Calculated properties

At the PET-MAD-S 1.6 (machine-learned potential) level, MgSr2Ge2O7 melilite ([001] axis strained uniaxially by +1%) shows an energy relative to the unstrained structure of 0.506 meV/atom and a uniaxial stress (tension positive) of 1.112 GPa.
According to PET-OMat-S (machine-learned potential), IrPtSi2 in Pmn21 ((001) biaxial strain, ε = -1%) has an energy relative to the unstrained structure of 3.540 meV/atom and a mean biaxial stress (tension positive) of -3.813 GPa.
At the WC level, zinc-blende ZnS in F-43m (+2.4% uniaxial strain along [111], other dimensions held) shows an energy relative to the unstrained structure of 4.914 meV/atom and a uniaxial stress (tension positive) of 3.367 GPa.
According to SevenNet-l3i5 (machine-learned potential), CrTiO3 in R32 ((0001) biaxial strain, ε = +1%) has an energy relative to the unstrained structure of 1.553 meV/atom and a mean biaxial stress (tension positive) of 2.278 GPa.
According to MACE-MPA-0 (machine-learned potential), TiVO4 in Cmmm (+3% biaxial strain in the (001) plane) has an energy relative to the unstrained structure of 13.36 meV/atom and a mean biaxial stress (tension positive) of 6.759 GPa.
According to PBEsol, an ultrathin sheet of GaSbSe2Te (under an in-plane biaxial strain of +4.5%) has an energy relative to the unstrained structure of 27.85 meV/atom and a mean in-plane stress (σxx + σyy)/2 (negative in compression) of 3.439 N/m.
According to PBE, Zn8S7Se in Pm (+3% uniaxial strain along [010]) has an energy relative to the unstrained structure of 4.478 meV/atom and a uniaxial stress (tension positive) of 2.439 GPa.
According to PBEsol, an ultrathin sheet of hafnium disulfide (uniaxial strain of +4% parallel to the shortest primitive vector, no Poisson relaxation) has an energy relative to the unstrained structure of 14.22 meV/atom and a uniaxial membrane stress (negative in compression) of 3.017 N/m.
At the LDA level, SrSbP in P4/nmm (+2.4% biaxial strain in the (001) plane) shows an energy relative to the unstrained structure of 12.67 meV/atom and a mean biaxial stress (tension positive) of 2.933 GPa.
At the MACE-MPA-0 (machine-learned potential) level, AlRuLa2O6 in I4/m (+2.4% strain along the [001] axis, no transverse cell relaxation) shows an energy relative to the unstrained structure of 6.080 meV/atom and a uniaxial stress (tension positive) of 6.563 GPa.
According to MACE-MPA-0 (machine-learned potential), Cd3Hg2Te5 in R3m (-1% biaxial strain in the (100) plane) has an energy relative to the unstrained structure of 1.401 meV/atom and a mean biaxial stress (tension positive) of -0.614 GPa.
According to r2SCAN, PtFe in R-3m (-1% biaxial strain in the (0001) plane) (remark: not the ground state; doubtful: it includes the strain energy of another functional's geometry) has an energy relative to the unstrained structure of 18.36 meV/atom.
At the PBE level, ZnHgTe2 in P-4m2 ([001] axis strained uniaxially by -1.5%) shows an energy relative to the unstrained structure of 0.719 meV/atom and a uniaxial stress (tension positive) of -0.426 GPa.
According to PET-OMat-S+D3(BJ) (machine-learned potential), yttrium tantalate in P21 ((001) biaxial strain, ε = -2%) has an energy relative to the unstrained structure of 10.63 meV/atom and a mean biaxial stress (tension positive) of -7.258 GPa.
At the PBE+D3(BJ) level, PtVTe4 in P2/m (-3% equibiaxial strain in (001), other strain components zero) (remark: doubtful) shows an energy relative to the unstrained structure of 18.91 meV/atom.
At the PBEsol level, scandium tantalate in P-1 ([100] axis strained uniaxially by +1%) shows an energy relative to the unstrained structure of 0.625 meV/atom and a uniaxial stress (tension positive) of 2.253 GPa.
At the PBE level, Cd3MgTe4 in P3m1 ([11-20] axis strained uniaxially by +3%) shows an energy relative to the unstrained structure of 3.362 meV/atom and a uniaxial stress (tension positive) of 1.040 GPa.
At the SevenNet-l3i5 (machine-learned potential) level, CaCu5-type LaCo5 in P6/mmm (+1% biaxial strain in the (0001) plane) shows an energy relative to the unstrained structure of 1.424 meV/atom and a mean biaxial stress (tension positive) of 1.548 GPa.
According to PET-OMAD-S (machine-learned potential), hcp magnesium in P63/mmc ((10-10) biaxial strain, ε = -1.5%) has an energy relative to the unstrained structure of 2.278 meV/atom and a mean biaxial stress (tension positive) of -1.102 GPa.
According to LDA, Ga2TeSe in P3m1 ((0001) biaxial strain, ε = -0.8%) has an energy relative to the unstrained structure of 1.185 meV/atom and a mean biaxial stress (tension positive) of -0.857 GPa.
According to PBE+D4, perovskite KMgF3 in Pm-3m (-1.5% uniaxial strain along [110]) has an energy relative to the unstrained structure of 1.038 meV/atom and a uniaxial stress (tension positive) of -1.671 GPa.
At the revPBE level, MgZnO2 in R-3m (-0.8% biaxial strain in the (0001) plane) shows an energy relative to the unstrained structure of 1.362 meV/atom and a mean biaxial stress (tension positive) of -2.692 GPa.
At the LDA level, Ge3Si in Pmn21 (+1.5% uniaxial strain along [001], other dimensions held) shows an energy relative to the unstrained structure of 2.439 meV/atom and a uniaxial stress (tension positive) of 2.393 GPa.
At the MACE-MPA-0 (machine-learned potential) level, HfZr2NbN4 in R3m (-0.75% uniaxial strain along [0001]) shows an energy relative to the unstrained structure of 0.512 meV/atom and a uniaxial stress (tension positive) of -1.854 GPa.